Simulation summary

- N2H8NaInF6 in Fm-3m, No. 225: r²SCAN calculated bandgap energy 6.18 eV
- GaY2SbO7 in Imma, No. 74: r²SCAN shear modulus G 104 GPa, elastic modulus 265 GPa
- Hf2ZrC2 in R-3m, (0001) surface: r²SCAN E_ads(H) from r2SCAN -1.57 eV
- C1b SnPtMn: r²SCAN theoretical density 10.25 g/cc, decomposition energy (negative if stable) -17 meV/atom, crystal binding energy relative to isolated atoms 4.61 eV per atom
- TiHg12Mg3S16 (103) surface in I-43m, No. 217: r2SCAN+rVV10 (remark: perhaps lowered by a distortion) E_surf 0.41 J m⁻²
- NiMg2Sc2 in I4/mmm, No. 139: r2SCAN+rVV10 enthalpy of formation -0.22 eV per atom
- KLi2SbS4 in I-42m: r2SCAN's bands and phonons, by Fröhlich's formula Fröhlich α (electron or hole, whichever is larger) with r2SCAN phonons 2.9
- Bi2SbSe in R-3m: r2SCAN+rVV10 enthalpy of formation -0.09 eV per atom
- Al2Ba4Te2S5 (211) surface in P4/mbm, No. 127: r²SCAN E_surf 0.55 J m⁻²
- HfZnN2 in P3m1, No. 156: G0W0 with spin-orbit coupling calculated bandgap energy 3.34 eV
- Al2MgSc in P4/mmm, No. 123: r²SCAN enthalpy of formation -0.36 eV per atom
- WTe4O5F20 in P-1: r²SCAN electronic part of the relative permittivity at the r²SCAN level 2.24